Simulation summary

formula, symmetry, method, result
RbIrIO6, P312, DFT-r2SCAN, shortest I–O bond length 1.93 Å; shortest Ir–O bond length 1.99 Å; shortest Rb–O bond length 2.88 Å
ordered AgGa0.5Al1.5, P63/mmc, DFT-r2SCAN, shortest Ag–Al bond length 2.76 Å; shortest Ga–Al bond length 2.76 Å
Ga2AlCrO6, R3, r²SCAN+U, shortest Al–O bond length 1.88 Å; shortest Ga–O bond length 1.90 Å; shortest Cr–O bond length 1.97 Å
HfTiP, P-62m, DFT-r2SCAN, shortest Ti–P bond length 2.47 Å; shortest Hf–P bond length 2.74 Å
LaSn2Te4, Cmcm, r²SCAN+rVV10, shortest Sn–Te bond length 3.01 Å; shortest La–Te bond length 3.18 Å
Y4Cu3Zn, Pmmm, DFT-r2SCAN, shortest Y–Cu bond length 2.98 Å; shortest Y–Zn bond length 3.02 Å
Fe7PtN2, Fm-3m, DFT-r2SCAN, shortest Fe–N bond length 1.91 Å; NN Fe–Fe separation 2.70 Å; shortest Fe–Pt bond length 2.70 Å
AgAu4Ga, Imma, DFT-r2SCAN, shortest Au–Ga bond length 2.64 Å; shortest Ag–Au bond length 2.83 Å